Q: What does PW91 give for a 2D sheet of Zn2NBr (remark: doubtful)?
A: The electron affinity is 3.64 eV.

Task: estimate the LAK result for a sheet of PbSe.
Answer: electron affinity 2.77 eV

Q: What does SCAN give for a 2D sheet of BiSbS3 (remark: doubtful)?
A: The electron affinity is 5.21 eV.

Task: estimate the GGA-PBE result for a 2D sheet of PbO (keeping the SnO lattice).
Answer: electron affinity 1.84 eV

Q: What does HSE give for a 2D sheet of BiSbSeTe2?
A: The electron affinity is 4.27 eV.

Q: What does LAK give for a 2D sheet of SnBa3O4 (+1% uniaxial strain along the shortest lattice vector) (remark: doubtful)?
A: The electron affinity is 3.22 eV.

Q: What does GGA-PBE give for a sheet of AlPN2?
A: The electron affinity is 4.39 eV.

Task: estimate the GGA-PBEsol result for a 2D sheet of ordered In0.5Ga0.5S (+1% uniaxial strain along the shortest lattice vector).
Answer: electron affinity 4.37 eV

Q: What does GGA-PBE give for a sheet of Bi2SeTe2 (+1% uniaxial strain in its plane, at right angles to a shortest lattice vector) (remark: doubtful)?
A: The electron affinity is 4.96 eV.

Task: estimate the GGA-PBEsol result for a 2D sheet of ordered W0.5Mo0.5Se2 (biaxially strained in plane by +2%).
Answer: electron affinity 3.96 eV

Q: What does GGA-PBEsol give for a 2D sheet of Ga3As3H2 (keeping the Ga3P3H2 lattice) (remark: doubtful)?
A: The electron affinity is 2.05 eV.

Task: estimate the r²SCAN result for a sheet of In3GaS4 (remark: doubtful).
Answer: electron affinity 4.29 eV

Q: What does GGA-PBEsol give for a 2D sheet of GeTiO3?
A: The electron affinity is 3.94 eV.

Task: estimate the r²SCAN result for a 2D sheet of ordered AlSe0.5S0.5.
Answer: electron affinity 3.87 eV

Q: What does r²SCAN give for a 2D sheet of HfS3 (biaxially strained in plane by +0.8%)?
A: The electron affinity is 4.71 eV.

Task: estimate the GGA-PBEsol result for a 2D sheet of ZnSnTe2 (biaxially strained in plane by +1.5%) (remark: doubtful).
Answer: electron affinity 4.66 eV